Calculations on tetragonal Al3Hf (space group I4/mmm, no. 139) (D0_22 structure, 0.2 at.% excess Al) with RPBE + dilute-defect thermodynamics (remark: the same calculation in r2SCAN missed its lab check on diffusion in compounds) yield a total effective activation energy (vacancy formation plus migration) for diffusion perpendicular to the c axis by Al vacancies at 300 °C of 3.51 eV, a total effective activation energy (vacancy formation plus migration) for diffusion perpendicular to the c axis by Hf vacancies at 300 °C of 3.01 eV, an Arrhenius activation energy of D_⊥c for the Al antisite-vacancy pair at 300 °C, including defect formation and migration of 2.84 eV, an Arrhenius activation energy of D_⊥c for the Hf antisite-vacancy pair at 300 °C, including defect formation and migration of 6.41 eV, an effective activation energy for divacancy-mediated diffusion in the basal plane at 300 °C (formation + migration) of 3.75 eV and an effective activation energy of diffusion perpendicular to the c axis at 300 °C, Al interstitial mechanism, formation and migration included of 1.53 eV.